Computed values

ωB97X-D3(BJ) predicts that the gas-phase oxidative addition WCp2 + SiH2Cl2 → W(SiH2Cl)Cp2Cl has an entropy of reaction at 298 K and 1 bar of -195.6 J/(mol K) and a change in zero-point energy on reaction of 14.7 kJ mol⁻¹.